Simulation summary

An O atom (bonded to 2 Ga and 1 Zn; 3.99 Å from the defect) at interstitial H (charge -1; as a hydroxyl; nearest metals Ga at 2.5 Å, Ga at 2.5 Å, Ga at 2.6 Å, Ga at 3.0 Å and Ga at 3.1 Å) in non-crystalline Ga-Zn oxide of metal composition Ga:Zn = 2:1 was studied in DFT (r2SCAN) (remark: not checked against measurements; a learned potential made the glass; metals trap two of the electrons; includes a lasting rearrangement of the glass; without the cell's charged background, about 0.2 eV higher per unit of positive charge; with the core hole its sign may differ), where its O 1s binding energy shift without final-state effects, relative to the O average in the defect-free film equals -0.38 eV and its O 1s BE shift (initial state only, same atom, defective minus pristine) equals 0.14 eV.

An O atom (bonded to 2 Ga and 1 Zn; 2.65 Å from the defect) at an O vacancy holding one H (charge -1; as H on metal; the missing O was bonded to 2 In, 1 Ga and 1 Zn; nearest metals Ga at 2.1 Å, In at 2.1 Å, Zn at 2.5 Å, In at 2.5 Å and In at 3.6 Å) in amorphous In-Ga-Zn-O (In:Ga:Zn = 3:2:1) was studied in DFT (r2SCAN) (remark: not checked against measurements; a learned potential made the glass; metals trap two of the electrons, and in HSE06 such forms are almost never as stable as charge +1; includes a lasting rearrangement of the glass; without the cell's charged background, about 0.2 eV higher per unit of positive charge; with the core hole its sign may differ), where its O 1s binding energy shift without final-state effects, relative to the O average in the defect-free film equals 0.04 eV and its O 1s BE shift (initial state only, same atom, defective minus pristine) equals -0.12 eV.

An O atom (bonded to 3 In and 1 Zn; to 2 In and 1 Zn without the defect; 3.04 Å from the defect) at interstitial H (charge -1; as a hydroxyl; nearest metals Ga at 2.3 Å, In at 2.8 Å, In at 2.8 Å, In at 2.9 Å and Ga at 2.9 Å) in amorphous In-Ga-Zn-O (In:Ga:Zn = 2:3:1) was studied in DFT (r2SCAN) (remark: not checked against measurements; a learned potential made the glass; metals trap two of the electrons, and in HSE06 such forms are almost never as stable as charge +1; includes a lasting rearrangement of the glass; without the cell's charged background, about 0.2 eV higher per unit of positive charge; with the core hole its sign may differ), where its O 1s binding energy shift without final-state effects, relative to the O average in the defect-free film equals 0.27 eV and its O 1s BE shift (initial state only, same atom, defective minus pristine) equals -0.05 eV.

An O atom (neighbours Zn at 1.94 Å (which has 4 O), Zn at 2.05 Å (4 O), In at 2.07 Å (5 O), Zn at 2.13 Å (4 O); 1.94 Å from the defect) at an O vacancy (charge +2; the missing O was bonded to 1 In, 1 Ga and 1 Zn; nearest metals Zn at 1.9 Å, In at 2.2 Å, Zn at 2.5 Å, Ga at 3.1 Å and Zn at 3.4 Å) in non-crystalline InGaZnO4 formed by cooling at 270 kelvin per picosecond was studied in DFT (r2SCAN) (remark: not checked against measurements; a learned potential made the glass; includes a lasting rearrangement of the glass; without the cell's charged background, about 0.2 eV higher per unit of positive charge; with the core hole its sign may differ), where its O 1s binding energy shift without final-state effects, relative to the O average in the defect-free film equals 0.35 eV and its O 1s BE shift (initial state only, same atom, defective minus pristine) equals 0.95 eV.